| Compound | Symmetry | Case | Theory | Remark | Shortest interatomic distance d(Ru–Al) at the highest stress for pairs that were neighbours before straining [Å] | Longest Ru-Al distance at maximum stress among pairs that are neighbours in the undeformed lattice [Å] | Shortest Ru–Ru bond length at peak stress among bonds present in the unstrained crystal [Å] | Maximum Ru-Ru distance at maximum stress among pairs that are neighbors at zero strain [Å] | Shortest Al–Al bond length at peak stress among bonds present in the unstrained crystal [Å] | Maximum Al-Al distance at maximum stress among pairs that are neighbors at zero strain [Å] |
|---|---|---|---|---|---|---|---|---|---|---|
| RuAl | Pm-3m, cubic | shear plane (110), shear direction [001], remaining stresses zero | r2SCAN meta-GGA | run without spin, though a magnetic state lies lower at the highest stress; past the first instability in r2SCAN | 2.44 | 3.00 | 2.96 | 3.09 | 2.96 | 3.09 |